Computed values

Crystal; Symmetry; Case; Theory; Remark; Result
a-InGaZnO (In:Ga:Zn = 2:1:1); -; "O atom (neighbours Zn at 1.96 Å (which has 4 O), In at 2.19 Å (5 O), In at 2.20 Å (6 O), In at 2.23 Å (6 O); 2.37 Å from the defect) at interstitial H (charge 0; as H on metal; nearest metals Zn at 1.7 Å, In at 2.5 Å, Ga at 2.6 Å, In at 2.7 Å and In at 2.7 Å)"; r2SCAN; "a learned potential made the glass; this form is never the stable one in HSE06"; "one-third of the trace of the ¹⁷O hyperfine tensor -35.0 MHz; ¹⁷O hyperfine principal value (smallest in magnitude) -5.0 MHz; ¹⁷O hyperfine principal value (intermediate in magnitude) -5.0 MHz; largest-magnitude ¹⁷O A-tensor principal component -94.0 MHz"
amorphous InGaZnO4 of low density (5.53 g/cm³); -; Ga atom (bonded to 4 O at 1.83 to 1.86 Å) (the lower in coupling of 2 such), defect-free, quenched sample 4; HSE06 on r2SCAN geometries; "such values missed their lab check; a learned potential made the glass"; C_Q (e²qQ/h) of ⁷¹Ga -12.6 MHz
rutile MgF2; P42/mnm; Ga on Mg's site; DD-RSH-CAM; -; "nearest-neighbour Ga–F distance, charge state +1 1.88 angstrom; Ga dopant offset from the lattice site at q = +1 0.00 angstrom; nearest-neighbour Ga–F distance, charge state -1 2.28 angstrom; Ga dopant offset from the lattice site at q = -1 0.04 angstrom"
glassy AlOF; -; reaction AlH2* + F* + SiH4(g) → AlH3* + SiH3F(g) at a top Al atom (originally bonded to 4 F and 2 O), on a reconstructed surface, cell area 1.39 nm²; r2SCAN+rVV10; "not checked against measurements; a state may be metastable; one site of one small amorphous model"; reaction energy of the ligand uptake step 2.38 eV
B solute atom in the Σ9 (221)/[11̄0] symmetric tilt GB of face-centred cubic Cu; -; X_Cu substitutional at the GB, distance to GB plane 0.5 Å, one X atom per 0.77 nm²; r2SCAN; this method missed its lab check; segregation energy relative to an interstitial site in bulk Cu (negative = favorable segregation) -0.82 eV
amorphous Si₃N₄, surface groups: 4.3 NH₂/nm² + 4.3 NH/nm²; -; "reaction N-H* + Hf(MeCp)2Me(OMe) → N-Hf(MeCp)2Me* + MeOH (Hf(MeCp)2Me(OMe) = methoxo(methyl)bis(methylcyclopentadienyl)hafnium) at a full inhibitor layer of acetic acid (bound by AcOH + NH2* → C2H3O2* + NH3; 4.3 per nm²), less one molecule per cell,, lateral cell area 1.16 nm², under 10 Pa of gas"; transition-state theory on optB88-vdW//r2SCAN+rVV10; "not checked against measurements; a spectator ligand has slipped on or left its metal; its edge-sharing tetrahedra may be unusually reactive; one patch of a glass that a learned potential made; the slab has a lower form; with estimated vibrations"; common logarithm of the forward reaction rate coefficient (per second, from the adsorbed state) at 250 °C -13.3
clean W(110) surface; -; "reaction [C5H14NSi]* + AlMe3 → Me* + [C5H14NSi]AlMe2* (AlMe3 = trimethylaluminium) at a full inhibitor layer of (dimethylamino)trimethylsilane (bound by SiMe3(NMe2) → SiC5H14N* + ½ H2; 2.0 per nm²), simulation cell cross-section 1.48 nm²"; optB88-vdW//r2SCAN+rVV10; "not checked against measurements; other bonds change too"; ΔE_rxn (separated reactants → adsorbed products) -1.18 eV
polar orthorhombic zirconia; -; substitutional Na impurity at the Zr site (Na_{Zr}), best-case growth conditions for incorporation, μ_Na = -2.29 eV and μ_Zr = -8.99 eV with the elemental standard states as zero; r2SCAN with HSE06 band edges; not checked against measurements; "defect formation energy at the valence band maximum (q = 0) 4.82 eV; defect formation energy at the valence band maximum (q = -1) 5.88 eV; defect formation energy at the valence band maximum (q = -2) 7.42 eV; defect formation energy at the valence band maximum (q = -3) 8.67 eV; defect formation enthalpy with the Fermi energy at midgap 0.42 eV"